DFT results

| compound | case | theory | remark | specific resistance added to the clean boundary's [fΩ m²] | specific resistance [fΩ m²] | mean electron reflection probability [%] | Landauer conductance per area [×10¹⁵ S/m²] |
|---|---|---|---|---|---|---|---|
| Ni at the Σ9 (114)[1-10] symmetric tilt grain boundary in fcc Rh | substituting for Rh, 0.82 solute atoms per nm² | PBEsol + Landauer transport | the same calculation in r2SCAN missed its lab check on pure metals' clean boundaries; what a magnetic solute adds depends strongly on the functional; the functionals differ on the solute's moment; may not be converged; its magnetic state is unsure | -0.001 | 0.418 | 49.6 | 1.186 |
| Zn on the Al site at the Σ3 (111)[1-10] symmetric tilt grain boundary of CsCl-type RuAl | with 3.24 solute atoms per square nanometre | r2SCAN + Landauer transport | this method missed its lab check on pure metals' clean boundaries; may not be converged | -0.080 | 1.42 | 66.4 | 0.4665 |
| H solute at the Σ5 (210)[001] STGB in bcc W | interstitial impurity, 1.11 impurity atoms per nm² | r2SCAN + Landauer transport | this method missed its lab check on pure metals' clean boundaries; may not be converged | 0 | 1.42 | 54.7 | 0.3859 |
| F at the Σ7(321)[-111] symmetric tilt GB in fcc Cu | occupying Cu lattice sites, 1.05 solutes per nm² | PBEsol + Landauer transport | the same calculation in r2SCAN missed its lab check on pure metals' clean boundaries; may not be converged | 0.085 | 0.240 | 21.6 | 0.8984 |
| Zn in the Σ11 (113) symmetric grain boundary with a [1-10] tilt axis in bcc Mo | occupying Mo lattice sites, 3.04 solutes per nm² | LAK + Landauer transport | the same calculation in r2SCAN missed its lab check on pure metals' clean boundaries; may not be converged | 0.345 | 1.25 | 59.6 | 0.4749 |
| Zn substituting for Ni at the Σ3 (111)[1-10] symmetric tilt grain boundary in CsCl-type NiAl | 7.04 solute atoms per nm² | LAK + Landauer transport | the same calculation in r2SCAN missed its lab check on pure metals' clean boundaries; may not be converged | 0.269 | 0.986 | 51.5 | 0.5218 |
| Mo at the (11-21)[1-100] symmetric tilt grain boundary in hcp Ru | substituting for Ru, 2.39 solute atoms per nm² | PBEsol + Landauer transport | the same calculation in r2SCAN missed its lab check on pure metals' clean boundaries; may not be converged | 0.042 | 0.439 | 40.7 | 0.9255 |
| (101)-twinned MnP-type NiSi with Si replaced by P at the twin boundary | with 1.98 solute atoms per square nanometre | LAK + Landauer transport | the same calculation in r2SCAN missed its lab check on pure metals' clean boundaries; a lower structure may exist; may not be converged | -0.090 | 1.67 | 50.8 | 0.3046 |
| Ag segregated at the fcc Ir Σ5 (310)[001] symmetric tilt GB | occupying Ir lattice sites, 1.07 solutes per nm² | PBEsol with spin–orbit coupling + Landauer transport | the same calculation in r2SCAN missed its lab check on pure metals' clean boundaries; may not be converged | -0.017 | 0.809 | 61.2 | 0.7570 |
| Ru replacing Si at the (113) twin boundary of C54-type TiSi2 | 2.79 nm⁻² solute, setting a < b < c | LAK + Landauer transport | the same calculation in r2SCAN missed its lab check on pure metals' clean boundaries; the solute changed the boundary's structure; may not be converged | 0.050 | 1.71 | 50.8 | 0.2975 |
| Co substituting for Cu at the Σ5 (310)[001] symmetric tilt grain boundary in θ-CuAl2 | 2.2 solute atoms per nm² | PBEsol + Landauer transport | the same calculation in r2SCAN missed its lab check on pure metals' clean boundaries; may include another fault beside the boundary; may not be converged | 0.12 | 0.568 | 35.2 | 0.6195 |
| substitutional W on the Al sublattice at the Σ3 (112)[1-10] symmetric tilt boundary in L12 Al3Sc | with 0.61 solute atoms per square nanometre | r2SCAN + Landauer transport | this method missed its lab check on pure metals' clean boundaries; may not be converged | -0.050 | 1.73 | 49.3 | 0.2849 |